{"compound": "α-cristobalite SiO2(101) with single silanols (one OH per surface Si) at 4.9 per nm²", "system": "reaction O-H* + SiPh(OMe)3 → O-SiPh(OMe)2* + MeOH (first ligand exchange), lateral cell area of 1.63 nm²", "method": "r²SCAN+rVV10", "remark": "this method missed its lab check on barriers; a higher saddle may lie on the way", "activation barrier (from the adsorbed state) [eV]": 1.13, "transition-state energy (relative to the separated reactants) [eV]": -0.04, "reverse barrier (from the adsorbed products) [eV]": 1.02, "overall barrier (largest rise from any state to a later one, desorption included) [eV]": 1.13}